Calculated properties

According to r2SCAN+rVV10, Y2PtTe2 [P-3m1] has a density of 6.63 g/cm³, an energy above competing phases of 371 meV/atom and a cohesive energy of 5.13 eV/atom.